Calculated properties

formula; symmetry; system; method; remark; result
monoclinic ZrO2; P21/c; Al on Zr's site next to interstitial F, charge -1, spin 1/2, about C1 symmetry, nucleus: O with 3 Zr at 2.06 to 2.15 Å, 2.49 Å from the atom with the most spin; r2SCAN on HSE06 geometries; "this charge is never the stable one; in a test radical the isotropic part was over 25% off the all-electron value"; "isotropic ¹⁷O HFCC -8.51 MHz; ¹⁷O dipolar hyperfine coupling T (A∥ = a_iso + 2T) -7.28 MHz"
ordered Hf0.5Zr0.5O2; Pc; Y-vacancy pair (Y_Zr–V_O), polar orthorhombic phase, Hf and Zr in alternate (001) planes, charge 0, spin 1/2, on the O site with 1 Hf and 2 Zr at a mean 2.11 Å, about C1 symmetry, nucleus: O with 2 Hf at 2.08 to 2.16 Å, 1 Zr at 2.13 Å and 1 Y at 3.00 Å, 4.78 Å from the atom with the most spin; DD-PBE0 on HSE06 geometries; -; "isotropic ¹⁷O HFCC -8.07 MHz; ¹⁷O dipolar hyperfine coupling T (A∥ = a_iso + 2T) -3.43 MHz; ¹⁷O quadrupole coupling constant 1.26 MHz; atomic spin population (Voronoi partitioning) 0.042 electrons"
HfO2; Pca21; Zr-O pair (Zr_Hf–O_i), charge +1, spin 1/2, about C1 symmetry, nucleus: O with 3 Hf at 2.06 to 2.15 Å, 2.54 Å from the atom with the most spin; PBEsol on HSE06 geometries; "this charge is never the stable one; the electron may be partly the host's own"; "isotropic ¹⁷O HFCC -7.04 MHz; ¹⁷O dipolar hyperfine coupling T (A∥ = a_iso + 2T) -8.20 MHz; ¹⁷O quadrupole coupling constant 2.22 MHz; atomic spin population (Voronoi partitioning) 0.051 electrons"
α-Al2O3; R-3c; Ga-O pair (Ga_Al–O_i), charge -1, spin 1/2, about C1 symmetry, nucleus: O with 4 Al at 1.83 to 1.99 Å, 2.18 Å from the atom with the most spin; DFT-HSE06; this charge is never the stable one; "isotropic ¹⁷O HFCC -27.1 MHz; ¹⁷O dipolar hyperfine coupling T (A∥ = a_iso + 2T) -7.02 MHz; ¹⁷O quadrupole coupling constant 2.10 MHz; quadrupole asymmetry parameter 0.72; atomic spin population (Voronoi partitioning) 0.038 electrons; integrated s spin density inside the atomic PAW sphere 0.003 electrons"
monoclinic Ga2O3; -; Fe-H pair (Fe_Ga–H_i), charge 0, spin 2, on the Ga site with 6 O at a mean 2.00 Å, about C1 symmetry, nucleus: O with 3 Ga at 1.85 to 2.08 Å and 1 Fe at 2.07 Å, 2.07 Å from the atom with the most spin; DD-PBE0 on HSE06 geometries; -; "isotropic ¹⁷O HFCC -9.39 MHz; ¹⁷O dipolar hyperfine coupling T (A∥ = a_iso + 2T) -1.75 MHz; ¹⁷O quadrupole coupling constant -3.17 MHz; atomic spin population (Voronoi partitioning) 0.051 electrons"
rutile SnO2; P42/mnm; Mn substituting for Sn, charge -1, spin 2, about C2h symmetry, nucleus: O with 2 Sn at 2.04 Å and 1 Mn at 2.05 Å, 2.05 Å from the atom with the most spin, mean of 2 alike; DFT-HSE06; -; "isotropic ¹⁷O HFCC -7.21 MHz; ¹⁷O dipolar hyperfine coupling T (A∥ = a_iso + 2T) 0.41 MHz; ¹⁷O quadrupole coupling constant 6.53 MHz; quadrupole asymmetry parameter 0.21; atomic spin population (Voronoi partitioning) 0.021 electrons; integrated s spin density inside the atomic PAW sphere 0.003 electrons"
MgO; -; Pt substituting for Mg, charge -1, spin 1/2, about D4h symmetry, nucleus: O with 5 Mg at 1.99 to 2.13 Å and 1 Pt at 2.25 Å, 2.25 Å from the atom with the most spin, mean of 4 alike; r2SCAN on HSE06 geometries; in a test radical the isotropic part was over 25% off the all-electron value; "isotropic ¹⁷O HFCC -68.9 MHz; ¹⁷O dipolar hyperfine coupling T (A∥ = a_iso + 2T) -12.4 MHz"
tetragonal GeO2; -; Mo substituting for Ge, charge 0, spin 1, about D2h symmetry, nucleus: O with 3 Ge at 1.88 to 1.91 Å, 3.93 Å from the atom with the most spin, mean of 8 alike; DD-PBE0 on HSE06 geometries; -; "isotropic ¹⁷O HFCC -0.91 MHz; ¹⁷O dipolar hyperfine coupling T (A∥ = a_iso + 2T) -0.22 MHz; ¹⁷O quadrupole coupling constant 7.98 MHz; atomic spin population (Voronoi partitioning) 0.001 electrons"
low quartz (SiO2); -; S-O pair (S_O–O_i), charge +1, spin 1/2, about C1 symmetry, nucleus: O with 2 Si at 1.61 to 1.62 Å, 2.98 Å from the atom with the most spin; DFT-HSE06; -; "isotropic ¹⁷O HFCC -5.81 MHz; ¹⁷O dipolar hyperfine coupling T (A∥ = a_iso + 2T) -2.94 MHz; ¹⁷O quadrupole coupling constant -5.32 MHz; quadrupole asymmetry parameter 0.17; atomic spin population (Voronoi partitioning) 0.018 electrons; integrated s spin density inside the atomic PAW sphere 0.001 electrons"
cubic In2O3; -; N-Ti pair (N_O–Ti_In), charge +3, spin 1/2, on the In site with 6 O at a mean 2.19 Å, about C1 symmetry, nucleus: O with 1 N at 1.34 Å and 1 Ti at 1.98 Å, 1.34 Å from the atom with the most spin; DD-PBE0 on HSE06 geometries; -; "isotropic ¹⁷O HFCC -25.8 MHz; ¹⁷O dipolar hyperfine coupling T (A∥ = a_iso + 2T) -46.9 MHz; ¹⁷O quadrupole coupling constant -9.30 MHz; atomic spin population (Voronoi partitioning) 0.270 electrons"
rutile (TiO2); -; Ir substituting for Ti, charge +3, spin 1, about D2h symmetry, nucleus: O with 3 Ti at 1.94 to 2.00 Å, 4.56 Å from the atom with the most spin, mean of 8 alike; DD-PBE0 on HSE06 geometries; the ground state is unsure; "isotropic ¹⁷O HFCC -0.24 MHz; ¹⁷O dipolar hyperfine coupling T (A∥ = a_iso + 2T) -0.49 MHz; atomic spin population (Voronoi partitioning) 0.005 electrons"
ZnO; -; Li-Li pair (Li_Zn–Li_Zn), charge -1, spin 1/2, about C1 symmetry, nucleus: O with 2 Zn at 1.98 to 1.99 Å and 1 Li at 2.04 Å, with the most spin; DFT-HSE06; -; "isotropic ¹⁷O HFCC -46.7 MHz; ¹⁷O dipolar hyperfine coupling T (A∥ = a_iso + 2T) -127 MHz; ¹⁷O quadrupole coupling constant -14.7 MHz; quadrupole asymmetry parameter 0.23; atomic spin population (Voronoi partitioning) 0.869 electrons; integrated s spin density inside the atomic PAW sphere 0.012 electrons"
hexagonal La2O3; -; Cr substituting for La, charge +1, spin 1, about C3v symmetry, nucleus: O with 1 Cr at 1.77 Å and 3 La at 2.62 to 2.69 Å, 1.77 Å from the atom with the most spin, mean of 3 alike; DD-PBE0 on HSE06 geometries; -; "isotropic ¹⁷O HFCC 1.28 MHz; ¹⁷O dipolar hyperfine coupling T (A∥ = a_iso + 2T) -6.23 MHz; ¹⁷O quadrupole coupling constant -2.47 MHz; atomic spin population (Voronoi partitioning) 0.016 electrons"
InGaZnO4; P2/m; Rh on Ga's site, Ga and Zn ordered in rows, charge 0, spin 1, about Cs symmetry, nucleus: O with 1 Rh at 2.01 Å and 3 In at 2.21 to 2.24 Å, 2.01 Å from the atom with the most spin; DFT-HSE06; -; "isotropic ¹⁷O HFCC -0.91 MHz; ¹⁷O dipolar hyperfine coupling T (A∥ = a_iso + 2T) 1.73 MHz; ¹⁷O quadrupole coupling constant -3.45 MHz; quadrupole asymmetry parameter 0.08; atomic spin population (Voronoi partitioning) 0.007 electrons; p-orbital spin population in the atom's PAW sphere -0.001 electrons"